Simulation summary

Compound & Case & Theory & Remark & Result \\
\hline
thermal ALD of TiSi2 on Si-terminated C49-TiSi2(021) (axes a < c < b) from Ti(N(CH3)2)3Cp, then SiH4 & doses: 10 Pa for 2 s then 100 Pa for 10 s, with 5 s purges & a mean-field microkinetic model on rev-vdW-DF2 (worse than guessing on published processes) & this model missed its lab check; the model has no sink for the precursor's carbon, so any that stays limits growth; no growth of TiSi2, with solid SiC favoured; that may be false, as this functional puts deposition too far uphill & net growth per cycle (GPC) of Si at 200 °C 0.00 atoms/nm²; net growth per cycle (GPC) of Ti at 200 °C 0.00 atoms/nm²; net growth per cycle (GPC) of Si at 300 °C 0.00 atoms/nm²; net growth per cycle (GPC) of Ti at 300 °C 0.00 atoms/nm²; net growth per cycle (GPC) of Si at 400 °C 0.00 atoms/nm²; net growth per cycle (GPC) of Ti at 400 °C 0.00 atoms/nm² \\
thermal ALD of ZrSi$_2$ onto the Si-terminated ZrSi$_2$(021) substrate (c < a < b axis convention) from ZrCl$_4$, then SiH$_3$N(CH$_3$)$_2$ & doses: 10 Pa for 2 s then 100 Pa for 10 s, with 5 s purges & a mean-field microkinetic model on optB88-vdW//rev-vdW-DF2 (worse than guessing on published processes) & this model missed its lab check; some by-products' volatility is assumed; saturation is unsure, as dense layers rebuild the surface; no growth of ZrSi2, with solid Si3N4 favoured; that may be false, as this functional puts deposition too far uphill & net growth per cycle (GPC) of Si at 100 °C 0.00 atoms/nm²; net growth per cycle (GPC) of Zr at 100 °C 0.00 atoms/nm² \\
Ti(C$_6$H$_6$)$_2$/SiH$_3$N(CH$_3$)$_2$ thermal ALD of Ti$_5$Si$_3$ (Ti(C$_6$H$_6$)$_2$ dosed first) on Si/Ti-terminated Ti$_5$Si$_3$(0001) & doses: 10 Pa for 2 s then 100 Pa for 10 s, with 5 s purges & a mean-field microkinetic model on r2SCAN+rVV10//rev-vdW-DF2 (worse than guessing on published processes) & this model missed its lab check; growth from the precursor alone may be false; the model has no sink for the precursor's carbon, so any that stays limits growth; no growth of Ti5Si3, with solid Si3N4 favoured; that may be false, as this functional puts deposition too far uphill & net growth per cycle (GPC) of Si at 300 °C 0.00 atoms/nm²; net growth per cycle (GPC) of Ti at 300 °C 0.00 atoms/nm² \\